Calculated properties

Compound & Space group & Case & Method & Remark & Result \\
\hline
short-circuited TiB$_{2}$(0001)/Al$_{0.75}$Sc$_{0.25}$N(0001)/TiB$_{2}$(0001) capacitor with a wurtzite film and Ti-terminated electrodes & - & 8 cation planes thick, ordered alloy with zigzag chains of the rarer cation, AlB2-type TiB2 strained to fit the film, abrupt single-domain model, at the interface that the polarization points away from & r2SCAN+rVV10 & not checked against measurements; the electrode is strained by up to 6.8% & out-of-plane separation Δz between the film's outermost cations and the electrode's terminating plane 2.55 Å; vertical buckling in the electrode's terminating layer at the interface 0.03 Å; QTAIM charge per unit area on the closer half of the electrode 4.71 e/nm²; average atoms-in-molecules (AIM) charge q(N) of the film's outermost nitrogen -2.15 e; furthest extent of the film's nitrogen beyond its last cation layer towards the electrode 0.59 Å \\
gas-phase reaction CF3I → CF3 + I & - & - & ωB97M-V//PBE0-D3(BJ) & - & ΔH$_{diss}$(298 K) of the bond 218.0 kJ/mol; ΔG (298 K, 1 bar) 177 kJ/mol; ΔG (500 K, 1 bar) 149 kJ/mol; ΔG (700 K, 1 bar) 122 kJ/mol \\
bare W(110) & - & reaction Mo(MeCp)(CO)2(NO) → O* + C8H7MoNO2* (Mo(MeCp)(CO)2(NO) = dicarbonyl(methylcyclopentadienyl)(nitrosyl)molybdenum) at a full inhibitor layer of bis(dimethylamino)dimethylsilane (bound by SiMe2(NMe2)2 → SiC4H12N* + C2H6N*; 1.3 per nm²), 1.48 nm² cell, gas at 10 Pa & transition-state theory on r2SCAN+rVV10 & not checked against measurements; a spectator ligand has slipped on or left its metal; an unconfirmed saddle; the inhibitors move aside, over an unknown barrier; with estimated vibrations & log k$_{b}$ (base 10, backward reaction, s⁻¹) at 250 °C -18.2 \\
polar o-phase (Pca21) ZrO$_{2}$ (111) film with 2 layers of metal ions and vacuum on both sides & - & c as polar axis, both surfaces F-substituted, each with 4 × (2 F for one O) per 46 Å², P+ and P− faces as cut & r2SCAN+rVV10 & not checked against measurements; the film left that phase as it relaxed, and what it became depends on the search; the phase may yet survive in DFT & mean d(M–O_3c) at the P⁺ surface 2.09 Å; average Bader charge of O_3c on the P+ surface -1.28 e \\
non-crystalline Ta$_{2}$O$_{5}$ with 4.7 surface OH groups per square nanometer & - & reaction C2H3O2* + H2O → AcOH + OH* at a full inhibitor layer of acetic acid (bound by AcOH + OH* → C2H3O2* + H2O; 3.9 per nm²), 10 Pa gas pressure, 1.27 nm² cell & transition-state theory on r2SCAN+rVV10 & this method missed its lab check on layers' densities and losses; includes a rearrangement of the surface; one patch of a glass that a learned potential made; the loss may only thin the layer; the reference surface relaxed to a lower form; the slab has a lower form & log10(r$_{net}$ / s⁻¹) per site at 150 °C, competing reactions neglected -2.3; log10(r$_{net}$ / s⁻¹) per site at 250 °C, competing reactions neglected -0.8; log10(r$_{net}$ / s⁻¹) per site at 350 °C, competing reactions neglected 0.1; log10(r$_{net}$ / s⁻¹) per site at 450 °C, competing reactions neglected 0.8 \\
tetragonal (P42/nmc) Hf0.5Zr0.5O2 with Te on 3.12% of the cation sites & - & stress-free, one quasi-random Zr16Hf15TeO64 cell & r2SCAN+rVV10 & - & Te effective coordination number 4.7; d$_{mean}$(Te), bond length 2.072 Å; Hf effective coordination number 6.5; d$_{mean}$(Hf), bond length 2.137 Å; Zr effective coordination number 6.6; d$_{mean}$(Zr), bond length 2.150 Å \\
amorphous indium gallium zinc oxide with an atomic ratio of In:Ga:Zn = 3:1:2 & - & Zn atom (bonded to 4 O; 3.67 Å from the defect) at an O vacancy holding two H (charge +2; as one H on metal and a hydroxyl; the missing O was bonded to 1 In, 1 Ga and 2 Zn; nearest metals Zn at 1.7 Å, Ga at 2.0 Å, Zn at 2.1 Å, In at 3.0 Å and Ga at 3.4 Å) & LAK on r2SCAN geometries & such values missed their lab check; a learned potential made the glass; includes a lasting rearrangement of the glass; the sign means little, as η is near 1 & ⁶⁷Zn NQCC (C_Q) 18.8 MHz \\
one substitutional aluminum atom on the molybdenum sublattice 0.1 Å beneath the Mo/Si-terminated (110) facet of tetragonal-phase MoSi$_{2}$ & - & - & rev-vdW-DF2 & this method missed its lab check on pure metals & substitutional formation energy E$_{form}$ (Al supplied by solid aluminum, Mo removed to solid molybdenum) 0.65 eV; E$_{seg}$ (vs. equivalent site 4.6 Å deep, negative when this site is preferred) -2.48 eV \\
formation of cyclo[CH(SiI)CHCHCHCH]* and I* from cyclo[CH(SiI$_{2}$)CHCHCHCH]* on the Si termination of PtSi(011) (lattice constants b < a < c) & - & - & harmonic transition-state theory on RPBE//rev-vdW-DF2 & - & log10 of the forward rate coefficient in s⁻¹ at 200 °C 9.2; log10 of the forward rate coefficient in s⁻¹ at 300 °C 9.8; log10 of the forward rate coefficient in s⁻¹ at 400 °C 10.2; log10 of the reverse rate constant in s⁻¹ at 300 °C, per site at unit coverages 4.1 \\
amorphous indium gallium zinc oxide with an atomic ratio of In:Ga:Zn = 1:2:1 & - & O atom (of a hydroxyl; neighbours Ga at 1.92 Å (which has 4 O), Ga at 1.99 Å (5 O); H at 0.981 Å; 0.98 Å from the defect) at interstitial H (charge +1; as a hydroxyl; nearest metals Ga at 2.4 Å, Ga at 2.4 Å, Ga at 2.7 Å, Ga at 2.8 Å and Ga at 3.2 Å), broadening of 1 eV, energy axis shifted so the ZnO peak matches experiment & r2SCAN with half a core hole & not checked against measurements; a learned potential made the glass; includes a lasting rearrangement of the glass & O K-edge XAS peak cross-section (1st of 2 peaks) 0.97 Mb; X-ray absorption cross-section σ at the 2nd of 2 O K-edge peaks 1.35 Mb \\
an isolated pair of neutral B and Ne atoms & - & lowest electronic state found, the interaction energy over the bare nuclei's repulsion & scalar-relativistic r2SCAN & not checked against measurements & screening function φ(1.2 Å) 0.00751; screening function φ(1.3 Å) 0.00584; screening function φ(1.4 Å) 0.00467; screening function φ(1.5 Å) 0.00377; screening function φ(1.6 Å) 0.00305; screening function φ(1.8 Å) 0.00192 \\
V_O containing one H in a-InGaZnO$_{4}$ & - & H bound to Ga/Zn at 1.61/1.77 Å, q = +1, no O closer to H than the one at 2.62 Å & r²SCAN & a learned potential made the glass; this method's wavenumbers just missed their lab check & frequency of the highest harmonic H mode 1803 cm⁻¹; Bader charge on H -0.45 e \\
isolated neutral Ge–Bi diatomic system & - & vs. E$_{cm}$, classical scattering on the repulsive part of V(r), lowest state found & scalar-relativistic PBE0 & not checked against measurements & momentum-transfer cross section at 100 eV 4.99 Å²; momentum-transfer cross section at 300 eV 3.24 Å²; momentum-transfer cross section at 1000 eV 1.86 Å²; momentum-transfer cross section at 3000 eV 1.02 Å² \\
zinc-blende GaAs & F-43m & Ga vacancy paired with a Sn substitutional on Ga, most stable configuration on the diffusion path & r²SCAN & a rival form or path lies close; this method missed its lab check & relaxation volume (charge state -2, electron reservoir at the VBM) -4.8 Å3; defect relaxation volume in charge state -2 at E$_{F}$ = E$_{CBM}$ -40.3 Å3 \\
gaseous Sb(vinyl)3 & - & name: trivinylantimony & ωB97M-V//ωB97X-D3(BJ) & - & Sb 5p contribution to the orbital from which the electron is removed in vertical ionisation 52 %; C 2p contribution to the orbital from which the electron is removed in vertical ionisation 25 %; Sb 5s contribution to the orbital from which the electron is removed in vertical ionisation 14 %; H 1s contribution to the orbital from which the electron is removed in vertical ionisation 6 %; RMS radius of the vertically ionized orbital 2.0 Å \\
lone Se adatom on free-standing Cairo-pentagonal monolayer PdSe$_{2}$ & - & - & dielectric-dependent range-separated hybrid r2SCAN & a charge is only barely stable; such values missed their lab check & ε(+/0) − E$_{v}$ 0.04 eV; E$_{c}$ − ε(+/0) 2.77 eV; CTL (+1/0) w.r.t. vacuum -6.26 eV \\